LiAg2PuO4 (P2/m, no. 10); r²SCAN shifted to the HSE06 gap; refractive index at 589 nm at 23° to the c axis 2.23; index of refraction for b-polarized light (589 nm) 2.36; refractive index for 589 nm light polarised at an angle of 41° to the a-axis 2.53
Ba2InZrO6 (Fm-3m, no. 225); r2SCAN; average partial charge on barium by Bader partitioning 1.59 e; average partial charge on indium by Bader partitioning 1.98 e; average partial charge on zirconium by Bader partitioning 2.62 e; average partial charge on oxygen by Bader partitioning -1.30 e
MgFeTiO4 (P4_1, no. 76); r²SCAN+U shifted to the HSE06 gap; refractive index in the long-wavelength limit 2.09; high-frequency dielectric constant 4.36; n at 589 nm 2.20; optical anisotropy Δn in the long-wavelength limit 0.006; birefringence at a wavelength of 589 nm 0.009; photon energy hν at the 1 per micron onset of direct absorption 2.47 eV
CsCuWS4 (P2_1/m, no. 11); r²SCAN+rVV10; principal component of the electric field gradient at the cesium site -1.28 ×10²¹ V/m²; ηQ(Cs) 0.01; Cs quadrupolar coupling constant CQ (absolute value) 0.106 MHz; highest ν_NQR(Cs) 0.023 MHz; principal component of the electric field gradient at the copper site -1.57 ×10²¹ V/m²; ηQ(Cu) 0.29
Sc4BiPSe2 (P2/m, no. 10); r2SCAN; reflectance at 450 nm 34 %; reflectance at 550 nm 34 %; reflectance at 633 nm 35 %; reflectance at 650 nm 35 %
LiCeTiO4 (P4/nmm, no. 129); r²SCAN+U; ΔHf -3.33 eV atom⁻¹
YScRu4 (F-43m, no. 216); r²SCAN + spin-orbit coupling; orbital contribution to the Sc magnetic moment with spins oriented along the a axis -0.002 Bohr magnetons; orbital contribution to the Ru magnetic moment with spins oriented along the a axis 0.019 Bohr magnetons
Mg2Rh6N (Fm-3m, no. 225); r2SCAN; interband part of Im ε(ω) at a photon energy of 0.5 eV 112; interband part of Im ε(ω) at a photon energy of 0.75 eV 71; interband part of Im ε(ω) at a photon energy of 1 eV 46; interband part of Im ε(ω) at a photon energy of 1.25 eV 29; interband part of Im ε(ω) at a photon energy of 1.5 eV 34; interband part of Im ε(ω) at a photon energy of 2 eV 12
Cr3AlC (Pm-3m); r2SCAN; C11 382 GPa; C12 49.3 GPa; C44 122 GPa
Na4LiCe3O8 (R-3m); HSE06; largest absolute integrated magnetization in any Ce atomic sphere 0.73 Bohr magnetons
Y2Ru3RhSi4 (P-4m2, no. 115); r2SCAN; interband part of Im ε(ω) at a photon energy of 0.5 eV 32; interband part of Im ε(ω) at a photon energy of 0.75 eV 27; interband part of Im ε(ω) at a photon energy of 1 eV 23; interband part of Im ε(ω) at a photon energy of 1.25 eV 12; interband part of Im ε(ω) at a photon energy of 1.5 eV 13; interband part of Im ε(ω) at a photon energy of 2 eV 16
Sc2PtAl (Pmm2, no. 25); r2SCAN; principal component of the electric field gradient at the aluminum site 0.83 ×10²¹ V/m²; ηQ(Al) 0.12; Al quadrupolar coupling constant CQ (absolute value) 2.96 MHz; highest ν_NQR(Al) 0.884 MHz